Computed values

Calculations on ZrO2 [Pca21] with GW (G0W0@PBE) yield a calculated band gap of 5.36 eV. Experimentally, ZrO2 (phase not stated) has a band gap of 5.7 eV (approximate). With rev-vdW-DF2, we obtain for monoclinic C4F12O5Sb2 [#15] (at 2 GPa) a calculated band gap of 4.14 eV.